Simulation summary

| Formula | Case | Theory | Remark | Result |
|---|---|---|---|---|
| O interstitial close to the Ge(001)/HfO2 interface | 1.1 Å into the Ge from interface 1, the upper (001) face of Ge against HfO2, bonded to 2 Ge at charge +2, bonded to 1 Ge + 1 Hf at charge -2 | hybrid DFT (HSE06) | one site in one model; includes a wider rearrangement of the stack; not converged with the cell's size; this method missed its lab check | transition level above valence band of Ge (+2/0) 0.39 eV; transition level below conduction band of Ge (+2/0) 0.28 eV; transition level above valence band of amorphous HfO2 (+2/0) 2.26 eV; transition level below conduction band of amorphous HfO2 (+2/0) 3.29 eV |
| a Ge dangling bond (backed by two O and one Ge) with P in place of the Ge near the interface of GeO2 on Ge(001) (model 2) | 1.2 Å into the amorphous GeO2 from interface 1 | hybrid DFT (HSE06) | one site in one model; the defect moves or rebonds away from this site; its depth differs with its charge; this method missed its lab check | transition level above valence band of Ge (+2/0) 0.14 eV |
| near-interface O vacancy in Al2O3/Ge(001) | interface 2 (lower Ge (001) face vs. Al2O3), 0.6 Å into a-Al2O3, site with bonds to 1 Al and 2 Ge | hybrid DFT (HSE06) | one site in one model; a metastable level; includes a wider rearrangement of the stack; not converged with the cell's size; this method missed its lab check | transition level above valence band of Ge (-1/-2) 0.20 eV; transition level below conduction band of Ge (-1/-2) 0.47 eV; transition level above valence band of amorphous Al2O3 (-1/-2) 2.45 eV; transition level below conduction band of amorphous Al2O3 (-1/-2) 2.99 eV |